{"formula": "SiH2I adsorbed on Si-terminated tetragonal MoSi2(112) precovered with 5.6 I per nm²", "case": "1.24 nm² cell", "xc": "r2SCAN+rVV10//rev-vdW-DF2", "remark": "the same calculation in rev-vdW-DF2 missed its lab check on clean surfaces; the surface itself rearranges; the layer rearranges into a higher form than its reference, and a lower one may exist; an adsorbed state may be short-lived; the search may have missed a lower arrangement of the layer", "ΔE_form with SiH4, HI and H2 gases as the energy reference [eV]": -0.92, "weakening of adsorption relative to the clean surface (positive if weaker) [eV]": 0.90}
{"formula": "O vacancy capturing one H in amorphous Sn-Zn-O (Sn:Zn = 1:2)", "case": "site-averaged, E_F at the CBM, relative to ½O2 and ½H2", "xc": "HISS", "remark": "a learned potential made the glass; not checked against measurements; some of its traps are shallow in r2SCAN, and may ionise in a larger cell", "defect formation energy E^f[X^q] for q = -1 [eV]": 4.21}
{"formula": "interstitial C near the a-HfO2/a-InGaZn4O7 interface", "case": "0.4 Å into the amorphous HfO2 from interface 2, bonded to 3 O at charge +4, bonded to 2 O + 1 Zn at charge +2, Fermi level at the VBM of amorphous InGaZn4O7, against graphite", "xc": "HSE06 hybrid DFT", "remark": "one site in one model; not converged with the cell's size; not checked against measurements", "E^f (q = +3) [eV]": -5.28}
{"formula": "C2H5* on Mo(110) at an EtCp precoverage of 2.3 nm⁻²", "case": "in-plane cell area 1.75 nm²", "xc": "r2SCAN+rVV10//rev-vdW-DF2", "remark": "the same calculation in rev-vdW-DF2 missed its lab check on clean surfaces", "formation energy referenced to gas-phase CH4 and H2 [eV]": 0.92}
{"formula": "nitrogen vacancy near the interface of (1-100)-oriented GaN with SiO2", "case": "0.5 Å into the GaN from interface 1, at a site bonded to 3 Ga + 1 Si, Fermi level at the VBM of GaN, against N2 molecules", "xc": "r2SCAN meta-GGA", "remark": "one site in one model; includes a wider rearrangement of the stack; the carrier is trapped on other atoms nearby; not checked against measurements", "E^f (q = 0) [eV]": 3.94}
{"formula": "atomic N adsorbed on Al/Cu-terminated η2-CuAl(001) (axes b < c < a)", "xc": "rev-vdW-DF2", "remark": "this method missed its lab check", "formation energy referenced to gas-phase NH3 and H2 [eV]": 0.39}
{"formula": "interstitial O near the interface of Al2O3 on cation-terminated In0.5Ga0.5As(001)", "case": "3.0 Å into the In0.5Ga0.5As from interface 2, the lower cation-terminated (001) face of In0.5Ga0.5As against Al2O3, bonded to 1 As + 1 Ga at charge 0, bonded to 2 Al + 1 Ga at charge -2, Fermi level at the VBM of In0.5Ga0.5As, against O2 molecules", "xc": "HSE06 hybrid DFT", "remark": "one site in one model; its depth differs with its charge; not checked against measurements", "E^f (q = -2) [eV]": 0.51}
{"formula": "NH2 adsorbed on F-precovered Ir(211) with 14.6 F atoms per nm²", "case": "in-plane cell area 1.09 nm²", "xc": "optB88-vdW//rev-vdW-DF2", "remark": "the same calculation in rev-vdW-DF2 missed its lab check on clean surfaces; the layer rearranges into a higher form than its reference, and a lower one may exist; the layer has a lower arrangement that the search missed", "formation energy referenced to gas-phase NH3 and H2 [eV]": -0.59, "weakening of adsorption relative to the clean surface (positive if weaker) [eV]": 0.70}
{"formula": "CCHCO on Pt(111)", "xc": "RPBE//rev-vdW-DF2", "remark": "the same calculation in rev-vdW-DF2 missed its lab check", "ΔE_form with CH4, H2O and H2 gases as the energy reference [eV]": 4.93}
{"formula": "tin on the gallium site near the interface of a-Al2O3 on a-InGa3Zn2O8", "case": "2.2 Å into the amorphous InGa3Zn2O8 from interface 1, at a site bonded to 4 O, Fermi level at the VBM of amorphous InGa3Zn2O8, against grey Sn and α-Ga", "xc": "HISS", "remark": "one site in one model; a hybrid's energy for a metal is a doubtful reference; not checked against measurements", "E^f (q = +1) [eV]": -2.00}
{"formula": "V_O defect in the interface region of a-La2O3 on a-HfO2", "case": "at a depth of 0.4 Å in amorphous HfO2 from interface 2, with 3 Hf and 1 La nearest neighbors, E_F = E_VBM of a-La2O3, relative to molecular O2", "xc": "r2SCAN meta-GGA", "remark": "one site in one model; not checked against measurements", "E^f (q = 0) [eV]": 6.70, "E^f (q = -1) [eV]": 10.09}
{"formula": "interstitial H in amorphous In-W-Zn oxide (In:W:Zn = 3:1:2)", "case": "mean over 7 sites with 1 In + 1 Zn around the site, Fermi level at the conduction band minimum, against ½H2", "xc": "HSE06 hybrid DFT", "remark": "a learned potential made the glass; not checked against measurements; single trapped electrons weren't searched, and may be lower in hybrids", "E_f (q = -1, hydride only at q = -1) [eV]": 0.21}
{"formula": "near-interface V_C at the polar faces of 4H-SiC under nitrided SiO2", "case": "1.3 Å into the 4H-SiC from interface 1, the Si face, (0001), of 4H-SiC against nitrided SiO2, at a site bonded to 4 Si, Fermi level at the VBM of 4H-SiC, against graphite", "xc": "r2SCAN meta-GGA", "remark": "one site in one model; not checked against measurements", "E^f (q = 0) [eV]": 4.18, "E^f (q = -1) [eV]": 6.56, "E^f (q = -2) [eV]": 9.25}
{"formula": "Al(CH3CH(CH2)CH3)(Me-amd) adsorbed on Al-terminated Ni2Al3(10-11)", "case": "Me-amd: N,N'-dimethylacetamidinate", "xc": "optB88-vdW//rev-vdW-DF2", "remark": "the same calculation in rev-vdW-DF2 missed its lab check", "energy of formation from Al(s), CH4(g), NH3(g) and H2(g) [eV]": 3.12}
{"formula": "adsorbed CH2CHCHC on Ni–Si-terminated NiSi(010) (lattice constants ordered b < a < c)", "xc": "optB88-vdW//rev-vdW-DF2", "remark": "the same calculation in rev-vdW-DF2 missed its lab check", "formation energy referenced to gas-phase CH4 and H2 [eV]": 3.43}
{"formula": "near-interface Ge vacancy in pseudomorphic Ge on Si(001)", "case": "in Ge, 8.0 Å from interface 1, site coordinated by 4 Ge, E_F at the Ge VBM, chemical potential referenced to Ge", "xc": "HISS", "remark": "one site in one model; not checked against measurements", "E^f (q = 0) [eV]": 2.45, "E^f (q = -1) [eV]": 2.68, "E^f (q = -2) [eV]": 3.17}